- monoclinic CrBr2 [#12], at 300 K: r2SCAN+U+rVV10 median group velocity vg of the heat carriers in the direction of maximum thermal conductivity 2.2 km s⁻¹, median lifetime of heat-carrying phonons along the direction of highest thermal conductivity 8.7 ps
- orthorhombic KFe2Se3 [#63]: r2SCAN and HSE06 high-frequency dielectric constant 6.12, ε_ionic 5.36, index of refraction 2.47, birefringence magnitude 0.589, normal-incidence reflectivity from ε∞ 0.180, electronic polarizability 23.5 Å³ per formula unit
- orthorhombic GaAlO3 [#33]: DFT-r2SCAN upper bound on the polarization switching barrier 196 meV per atom, upper bound to the double-well depth of the polar distortion 90.7 meV per atom, intrinsic coercive field Ec (upper bound) 424 MV/cm, nonpolar reference energy per atom above the polar state 179 meV per atom
- monoclinic AuGa5Te8 [#5]: HSE06 + SOC Seebeck coefficient S of the undoped material at 300 K along the principal axis of lowest conductivity -363 μV K⁻¹, Seebeck coefficient S of the undoped material at 600 K along the principal axis of lowest conductivity -216 μV K⁻¹, Seebeck coefficient S of the undoped material at 900 K along the principal axis of lowest conductivity -160 μV K⁻¹